crystal & case & method & remark & result \\
\hline
amorphous In-Zn oxide (In:Zn = 1:1) & O atom (bonded to 3 In and 1 Zn at 2.13 to 2.19 Å), defect-free, quenched sample 1 & r2SCAN & such values missed their lab check; a learned potential made the glass & oxygen-17 quadrupolar coupling C_Q 2.92 MHz; η (EFG) 0.22 \\
amorphous mixed oxide of indium, gallium and zinc in the atomic proportions 3:2:1 & O atom (bonded to 3 In and 1 Zn at 1.94 to 2.23 Å), defect-free, quenched sample 1 & HSE06 on r2SCAN geometries & such values missed their lab check; a learned potential made the glass & oxygen-17 quadrupolar coupling C_Q 3.21 MHz \\
non-crystalline Ga-Zn oxide of metal composition Ga:Zn = 1:1 & O atom (bonded to 1 Ga and 2 Zn; 3.49 Å from the defect) at interstitial H (charge +1; as a hydroxyl; nearest metals Zn at 2.3 Å, Zn at 2.4 Å, Zn at 2.5 Å, Zn at 2.8 Å and Zn at 3.2 Å) & r2SCAN & such values missed their lab check; a learned potential made the glass & oxygen-17 quadrupolar coupling C_Q -4.40 MHz; η (EFG) 0.72 \\
non-crystalline In-Zn oxide of metal composition In:Zn = 1:2 & O atom (bonded to 1 In and 3 Zn; 2.88 Å from the defect) at interstitial H (charge -1; as H on metal; nearest metals Zn at 1.6 Å, In at 2.3 Å, In at 2.5 Å, Zn at 2.8 Å and In at 3.1 Å) & r2SCAN & such values missed their lab check; a learned potential made the glass; the structure isn't a minimum in HSE06; usually not the lowest form at this charge; includes a lasting rearrangement of the glass & oxygen-17 quadrupolar coupling C_Q 2.44 MHz; η (EFG) 0.52 \\